Simulation summary

Sr3(BO3)As (#194) by r2SCAN+rVV10 => phonon thermal conductivity κ_ph in the direction where it is highest, from the Boltzmann equation with r2SCAN at 300 K 3.35 W m-1 K-1
Nd3NTe3 (#62) by r2SCAN meta-GGA => phonon thermal conductivity κ_ph in the direction where it is highest, from the Boltzmann equation with r2SCAN at 300 K 2.18 W m-1 K-1
Y6TeO12 (#148) by r2SCAN meta-GGA => phonon thermal conductivity κ_ph in the direction where it is highest, from the Boltzmann equation with r2SCAN at 300 K 7.70 W m-1 K-1
Cd2AsI (#122), temperature: 300 by r2SCAN meta-GGA => phonon thermal conductivity κ_ph in the direction where it is highest, from the Boltzmann equation with r2SCAN at 300 K 0.62 W m-1 K-1, mean κ_lat at 300 K with no phonon–isotope scattering (r2SCAN phonon BTE) 0.60 W m-1 K-1, four-phonon scattering fraction for heat-carrying modes at 300 K from the Boltzmann transport equation with r2SCAN 34.0 %, Λ_50 at 300 K (phonon BTE, r2SCAN) 19.9 nm, κ_lat along the a axis at 300 K from the phonon Boltzmann equation in r2SCAN 0.59 W m-1 K-1, b-axis lattice thermal conductivity at 300 K from the Boltzmann transport equation with r2SCAN 0.59 W m-1 K-1
Pb3O4 (#55) by r2SCAN meta-GGA => phonon thermal conductivity κ_ph in the direction where it is highest, from the Boltzmann equation with r2SCAN at 300 K 2.99 W m-1 K-1
Sr3Sn2O7 (#36) by r2SCAN meta-GGA => phonon thermal conductivity κ_ph in the direction where it is highest, from the Boltzmann equation with r2SCAN at 300 K 2.79 W m-1 K-1
La3BiO6 (#63), temperature: 300 by r2SCAN meta-GGA => phonon thermal conductivity κ_ph in the direction where it is highest, from the Boltzmann equation with r2SCAN at 300 K 5.73 W m-1 K-1, mean κ_lat at 300 K with no phonon–isotope scattering (r2SCAN phonon BTE) 4.04 W m-1 K-1, four-phonon scattering fraction for heat-carrying modes at 300 K from the Boltzmann transport equation with r2SCAN 4.1 %, Λ_50 at 300 K (phonon BTE, r2SCAN) 48.2 nm, κ_lat along the a axis at 300 K from the phonon Boltzmann equation in r2SCAN 3.98 W m-1 K-1, b-axis lattice thermal conductivity at 300 K from the Boltzmann transport equation with r2SCAN 2.41 W m-1 K-1
cubic ZnIn2S4 (#227), temperature: 300 by r2SCAN meta-GGA => phonon thermal conductivity κ_ph in the direction where it is highest, from the Boltzmann equation with r2SCAN at 300 K 6.42 W m-1 K-1, mean κ_lat at 300 K with no phonon–isotope scattering (r2SCAN phonon BTE) 6.45 W m-1 K-1, four-phonon scattering fraction for heat-carrying modes at 300 K from the Boltzmann transport equation with r2SCAN 9.2 %, Λ_50 at 300 K (phonon BTE, r2SCAN) 148.7 nm, κ_lat along the a axis at 300 K from the phonon Boltzmann equation in r2SCAN 6.42 W m-1 K-1, b-axis lattice thermal conductivity at 300 K from the Boltzmann transport equation with r2SCAN 6.42 W m-1 K-1